formula; system; functional; remark; unrelaxed-ion elastic constant C33 [GPa]
ZrO2 (polar orthorhombic Pca2₁) doped with Ca on 3.12% of the cation sublattice and charge-balanced by vacancies on 1.56% of O sites; (001) film at -2% biaxial strain, one quasi-random Zr31CaO63 cell, single domain, axis 1 the long one and 3 along the polarization as counted from fluorite; r2SCAN+rVV10; -; 431
HfO2 (polar orthorhombic Pca2₁) doped with Sr on 3.12% of the cation sublattice and charge-balanced by vacancies on 1.56% of O sites; (111) film at +3% biaxial strain, one quasi-random Hf31SrO63 cell, single domain, axis 1 the long one and 3 along the polarization as counted from fluorite; r2SCAN+rVV10; -; 420
ZrO2 (polar orthorhombic Pca2₁) doped with Gd on 6.25% of the cation sublattice and charge-balanced by vacancies on 1.56% of O sites; (001) film at -1% biaxial strain, one quasi-random Zr30Gd2O63 cell, single domain, axis 1 the long one and 3 along the polarization as counted from fluorite; r2SCAN+rVV10; -; 433
polar orthorhombic (space group No. 29) Hf0.5Zr0.5O2 co-substituted with Y (12.5% of cation sites) and Ce (6.25% of cation sites) plus compensating O-site vacancies (3.12% of O sites); stress-free, one quasi-random Hf13Zr13Y4Ce2O62 cell, single domain, axis 1 the long one and 3 along the polarization as counted from fluorite; r2SCAN+rVV10; "the polar phase is strongly distorted; a more distorted form of the stress-free polar phase is lower"; 430
wurtzite Al0.75Sc0.25N with Zr on 6.25% of the cation sites and compensating vacancies on 2.08% of the cation sites; (0001) film at +3% biaxial strain, one quasi-random Al32Sc12Zr3N48 cell, single domain; r2SCAN+rVV10; -; 337
Hf0.5Zr0.5O2 (polar orthorhombic Pca2₁) doped with Sc on 12.5% of the cation sublattice and charge-balanced by vacancies on 3.12% of O sites; (001) film at 0% biaxial strain, one quasi-random Hf14Zr14Sc4O62 cell, single domain, axis 1 the long one and 3 along the polarization as counted from fluorite; r2SCAN+rVV10; -; 443
Hf0.5Zr0.5O2 (polar orthorhombic Pca2₁) doped with La on 18.8% of the cation sublattice and charge-balanced by vacancies on 4.69% of O sites; stress-free, one quasi-random Hf13Zr13La6O61 cell, single domain, axis 1 the long one and 3 along the polarization as counted from fluorite; r2SCAN+rVV10; the polar phase is strongly distorted; 393
ZrO2 (polar orthorhombic Pca2₁) doped with Ba on 3.12% of the cation sublattice and charge-balanced by vacancies on 1.56% of O sites; (001) film at -2% biaxial strain, one quasi-random Zr31BaO63 cell, single domain, axis 1 the long one and 3 along the polarization as counted from fluorite; r2SCAN+rVV10; -; 419